{"formula": "Σ11(113) grain boundary in Cu with a vacancy at the loose site in a 2-fold supercell", "xc": "LDA (SIESTA, on a learned potential's structure, single-ζ)", "specific resistance γR [fΩ m²]": 0.2173}
{"formula": "Al replacing Si in the amorphous layer at the Pt₀.₅₀Si₀.₅₀/Si interface (site 10, 5-fold Pt coordination, sample 3)", "xc": "r2SCAN (VASP, relaxed)", "ΔE_seg (bulk reference) [eV]": -1.83, "ΔSBH for electrons [eV]": 0.0198, "ΔV (doped − undoped) [Å^3]": -0.174}
{"formula": "Cu Σ9(221) GB + S_i (site 1, 2× cell)", "xc": "PET-MAD (a learned potential)", "segregation energy normalised per defect [eV]": -0.486, "excess volume [angstrom]": 0.633}
{"formula": "a (10-13) grain boundary in Ru with C in hole 1 and its roomy atom taken out", "xc": "PET-MAD (a learned potential)", "segregation energy normalised per defect [eV]": -0.277, "excess volume [angstrom]": 0.601}